Calculations on diffusion of the substitutional Ta–V_Ni complex along the [1-10]-axis Σ3 (112) symmetric tilt grain boundary of NiAl (CsCl type) with PBEsol (remark: not checked against measurements) yield an E_seg relative to the same defect in bulk NiAl (negative = bound) of -0.91 eV.